Simulation summary

* Ag3NbSeTe3 in R3m: DFT (r2SCAN) electron effective mass 1.09 m_e
* pyrite-type platinum pernitride, (111) biaxial strain, ε = -1%: N12 (remark: doubtful) electron effective mass 0.48 m_e
* Pb4Cd2O4BrCl3 in P1: rVV10 electron effective mass 0.49 m_e
* Cu2Ga2Se2TeS in P1: DFT-PBEsol electron effective mass 0.05 m_e
* Ruddlesden-Popper Ba2ZrO4 in I4/mmm, under +1.5% shear between [001] and [100]: vdW-DF2 (remark: doubtful) electron effective mass 0.60 m_e
* CaY2ZrO6 in R3: SCAN+rVV10 electron effective mass 0.69 m_e
* La2ScInO6 in C2/m: DFT (r2SCAN) electron effective mass 1.36 m_e
* CsLiTeBr4Cl2 in C2: optB88-vdW electron effective mass 2.28 m_e